{"compound": "PtSi2C2Sn", "space_group": "Imm2", "system": "+2% uniaxial strain along [100]", "method": "PBE", "longest Pt–neighbour distance in the first coordination sphere [Å]": 2.390, "mean ε_trans [%]": -0.319}
{"compound": "Al4TiLa", "space_group": "P6/mmm", "system": "+4.5% uniaxial strain along [11-20]", "method": "r2SCAN+SOC", "density of states N(E) averaged over approximately E_F ± 0.2 eV [states/eV per atom]": 0.639, "energy difference ΔE with respect to the unstrained lattice [meV/atom]": 17.14, "axial stress under uniaxial loading (tensile positive) [GPa]": 5.866}
{"compound": "SbAlP2", "space_group": "R3m", "method": "PET-OMAD-S (machine-learned potential)", "E_form [eV/atom]": -0.04}
{"compound": "ordered In0.125Al0.875N", "space_group": "P4/mmm", "method": "PBEsol", "E_form [eV/atom]": -1.11}